| Compound | Symmetry | Theory | Result |
|---|---|---|---|
| UMoO₅ | Pcca | r2SCAN+U | per-atom electron population of the occupied O(2p) states 4.7; occupied O 2p band centre relative to the VBM -3.70 eV |
| Zr$_9$Zn$_4$O$_3$ | P6$_3$/mmc | r2SCAN | E$_{form}$ -1.27 eV atom⁻¹ |